Simulation summary

| crystal | system | theory | remark | log10(equilibrium coverage) of the molecularly adsorbed species at 250 °C, as a fraction of sites and with reactions neglected |
|---|---|---|---|---|
| HfO$_2$($\bar{1}$11) (monoclinic, hydroxylated, terminal OH 2.3/nm², bridging OH 2.3/nm²) | MoF6 adsorbed, 1.31 nm² slab cell, gas phase at 10 Pa | transition-state theory on r2SCAN+rVV10 | not checked against measurements; includes a rearrangement of the surface; the adsorbed molecule has a nearly broken bond; the reference surface relaxed to a lower form | 0.0 |